DFT results

* GeIr6Zn5 [Cmmm, no. 65]: PET-MAD-S 1.6 (machine-learned potential) energy of formation -0.2 eV per atom
* Au5InPdSb [Amm2, no. 38]: DFT (LDA) energy of formation -0.1 eV per atom
* F8Sn2Zr [C2/m, no. 12]: SCAN+rVV10 (remark: doubtful: it includes the strain energy of another functional's geometry) energy of formation -3.1 eV per atom
* HITeZr [R3m, no. 160], atomically thin sheet, 1-layer slab: PET-OMat-S (machine-learned potential) (remark: doubtful: it includes the strain energy of another functional's geometry) energy of formation -0.9 eV per atom
* CaO8Sr2V2 [Cm, no. 8]: DFT-r2SCAN energy of formation -3.1 eV per atom
* BiCu3Sn2 [P63/mmc, no. 194]: DFT-PBEsol energy of formation 0.0 eV per atom
* ordered In0.25Ga0.75As0.5Sb0.5 [Cmm2, no. 35]: DFT-r2SCAN energy of formation -0.3 eV per atom
* Co3Fe3NiPt [C2/m, no. 12]: MACE-MPA-0 (machine-learned potential) energy of formation 0.0 eV per atom
* MoFe2Al [Fm-3m]: DFT-r2SCAN (remark: not the ground state; doubtful: it includes the strain energy of another functional's geometry) energy of formation 0.0 eV per atom
* ordered Hf0.25Zr0.125Ti0.625N [R3m, no. 160]: DFT (LDA) (remark: doubtful: it includes the strain energy of another functional's geometry) energy of formation -2.1 eV per atom
* GeMoO8Y2 [I-4, no. 82]: DFT-r2SCAN energy of formation -2.9 eV per atom
* In2Mg3Ni2 [R-3m, no. 166]: PET-OMat-S (machine-learned potential) energy of formation -0.2 eV per atom
* AlNiYb [P-62m, no. 189]: DFT-r2SCAN energy of formation -0.5 eV per atom
* ScGa [Cmcm]: DFT-HSE06 (remark: doubtful: it includes the strain energy of another functional's geometry) energy of formation -0.7 eV per atom
* Ge2ScSn [Cmcm, no. 63]: PET-MAD-S 1.6 (machine-learned potential) energy of formation -0.2 eV per atom
* AuPd3Zn [C2/c, no. 15]: DFT-PBEsol energy of formation -0.3 eV per atom
* In5N2PAs2 [R3m]: PET-OMAD-S (machine-learned potential) energy of formation 0.1 eV per atom
* Au2Ag3 [C2/m]: MS1 (remark: doubtful: it includes the strain energy of another functional's geometry) energy of formation -0.1 eV per atom
* SrCa2Te3 [Immm]: vdW-DF3-opt2 energy of formation -1.8 eV per atom
* Sr2Ga3 [Cmcm]: DFT-PBEsol energy of formation -0.5 eV per atom
* In3Ga2P4Sb [R3m]: r²SCAN+SOC energy of formation -0.3 eV per atom
* K2Mo2O8Pb [R-3m, no. 166]: DFT-PBEsol energy of formation -2.0 eV per atom
* CoAl3 [P63/mmc]: BEEF-vdW energy of formation -0.4 eV per atom [experiment: CoAl3 (phase not stated): formation enthalpy -36.4 kcal/mol (298 K)]
* CoMo3Ni2Si3 [Imm2, no. 44]: PET-OMat-S (machine-learned potential) energy of formation 0.0 eV per atom
* ordered Cd0.8Zn0.2Se0.4Te0.6 [R3m, no. 160]: DFT-PBEsol energy of formation -0.4 eV per atom
* Cu2IrSc4Zn [R-3m, no. 166]: DFT-HSE06 (remark: doubtful: it includes the strain energy of another functional's geometry) energy of formation -0.6 eV per atom
* Al3Ir2Mn [P4/mmm, no. 123]: SevenNet-l3i5 (machine-learned potential) energy of formation -0.7 eV per atom
* RuSi2Ti2 [P4/mbm, no. 127]: r²SCAN+rVV10 (remark: doubtful: it includes the strain energy of another functional's geometry) energy of formation -0.8 eV per atom
* MgZrTiO5 [Cmc21]: DFT-r2SCAN energy of formation -3.4 eV per atom
* B3GaMo3 [Imm2, no. 44]: SevenNet-0 (machine-learned potential) energy of formation -0.5 eV per atom
* Nb10Pd2Ta3Ti [Pmmm, no. 47]: PET-MAD-S 1.6 (machine-learned potential) energy of formation 0.0 eV per atom
* Au3Cr3Pt2 [Cmmm, no. 65]: r²SCAN+rVV10 (remark: not the ground state) energy of formation -0.1 eV per atom